Simulation summary

Task: estimate the r2SCAN result for Nb7RhGa24 (space group P4/mmm).
Answer: compression modulus 134 GPa

Task: estimate the r2SCAN+rVV10 result for monoclinic AuGeI5 (space group C2/c, #15).
Answer: ρ 5.02 g/cm^3, signed distance to the hull of all other phases (positive above) 40 meV per atom and atomization energy per atom 2.34 eV atom⁻¹

Task: estimate the r2SCAN+rVV10 result for a monoclinic SrBi2(001) slab (space group P21/m, #11).
Answer: surface energy 0.57 J/m2

Task: estimate the r2SCAN result for rhombohedral Co4AlGe3 (space group R3, #146).
Answer: largest local moment 0.88 Bohr magnetons, saturation magnetization 0.36 T, absolute spin polarisation at the Fermi level 98 % and ferromagnetic stabilization energy relative to the lowest competing magnetic order 9 meV per magnetic atom

Task: estimate the r2SCAN result for orthorhombic TaIrSi (space group Pnma, #62).
Answer: formation energy from the elements -0.88 eV atom⁻¹

Q: What does r2SCAN give for monoclinic BaW2TeO9 (space group P21, #4)?
A: The rigidity modulus is 35 GPa and the Young modulus is 90 GPa.

Task: estimate the r2SCAN+rVV10 result for trigonal InSn2Te3 (space group P-3m1, #164).
Answer: {0001} Wulff area fraction 1 %

Task: estimate the r2SCAN result for the (10-13) surface of LaPdAs (space group P63/mmc).
Answer: surface energy 1.11 J/m2